First-principles data

Formula & Symmetry & System & Method & Remark & log₁₀ Keq for the pairing reaction X + Y ⇌ XY at 100 °C (dilute limit, concentrations normalized per host atom) & log₁₀ Keq for the pairing reaction X + Y ⇌ XY at 400 °C (dilute limit, concentrations normalized per host atom) \\
\hline
Ru & P63/mmc, #194 & B-H interstitial pair, 96 atoms in the defect-free supercell & RPBE on rescaled r²SCAN geometries & not checked against measurements; only an order of magnitude, with no vibrational entropy & 0.6 & 0.5 \\
Al & Fm-3m, #225 & Cu_Al–F_Al pair (with F off-center), 108 atoms in the defect-free supercell & RPBE on rescaled r²SCAN geometries & not checked against measurements; may include binding to the vacancy beside F; may not be converged with the k-mesh; only an order of magnitude, with no vibrational entropy & 1.9 & 1.6 \\
Mo & Im-3m, #229 & interstitial-substitutional H-P pair (P on the Mo site), 108 atoms in the defect-free supercell & r2SCAN & not checked against measurements; may not be converged with the k-mesh; only an order of magnitude, with no vibrational entropy & 1.8 & 1.6 \\